## Rb2K3NaF6 (space group C2)
r2SCAN+D3(BJ) results
remark: doubtful: it includes the strain energy of another functional's geometry
E_mix (ref. RbNa2F3 and RbK2F3, both Immm): 15.02 meV per atom

## monoclinic Rb2KNa3F6 (space group C2)
DFT-PBEsol results
remark: doubtful: the cell and its end members may not have kept one structure
E_mix (ref. RbNa2F3 and RbK2F3, both Immm): 13.69 meV per atom